## InBi (space group R$\bar{3}$m)
vdW-DF2 results
density of states at the Fermi level: 0.776 states/eV per atom
average Fermi velocity: 8.075 10⁵ m/s
total energy with respect to the F$\bar{4}$3m structure: 131.3 meV atom⁻¹

## WC-type VN
BLYP results
density of states at the Fermi level: 0.160 states/eV per atom
average Fermi velocity: 2.236 10⁵ m/s

## HfSeTe (space group C2/m), under uniaxial strain of -1.5% in the [010] direction, other dimensions fixed
PBE+D3(BJ) results
density of states at the Fermi level: 0.165 states/eV per atom
energy difference ΔE with respect to the unstrained lattice: 1.673 meV atom⁻¹
σ (uniaxial, tension positive): -1.298 GPa

## In$_2$AlTe$_2$S$_2$ (space group P3m1), at p = 3 GPa
optB88-vdW results
density of states at the Fermi level: 0.444 states/eV per atom

## YAl2Si2 (space group P-3m1), at 8 GPa
DFT-PBE results
density of states at the Fermi level: 0.316 states/eV per atom

## CsYCr2O6 (space group P4/mmm)
DFT-r2SCAN results
density of states at the Fermi level: 0.181 states/eV per atom
spin polarization near the Fermi level: 100 %
largest local spin magnetic moment μ$_{spin}$: 1.769 Bohr magnetons

## CoSb$_6$Te$_2$ (space group P$\bar{6}$2m)
r²SCAN+SOC results
density of states at the Fermi level: 0.600 states/eV per atom

## TiSSe (space group P$\bar{3}$m1)
rev-vdW-DF2 results
density of states at the Fermi level: 0.206 states/eV per atom
VRH shear modulus G: 18.92 GPa
Young's modulus (Voigt–Reuss–Hill average): 49.40 GPa
elastic modulus C$_{11}$: 134.0 GPa
elastic modulus C$_{12}$: 45.71 GPa
elastic modulus C$_{13}$: 15.87 GPa

## RuCoNi (space group P3m1)
DFT-PBEsol results
density of states at the Fermi level: 1.483 states/eV per atom
average Fermi velocity: 2.842 10⁵ m/s
spin polarization near the Fermi level: -26.67 %
largest local spin magnetic moment μ$_{spin}$: 1.383 Bohr magnetons

## trigonal ordered ReS1.5Se0.5 (space group P3m1, trigonal)
rVV10 results
density of states at the Fermi level: 0.848 states/eV per atom
spin polarization near the Fermi level: 26.65 %
largest local spin magnetic moment μ$_{spin}$: 0.241 Bohr magnetons

## CoNiSi4 (space group R-3m), +1.5% uniaxial strain along [11-20]
DFT-PBEsol results
density of states at the Fermi level: 0.199 states/eV per atom

## PbSiGeC (space group R3m), on the lattice of SnSiGeC
WC results
density of states at the Fermi level: 0.040 states/eV per atom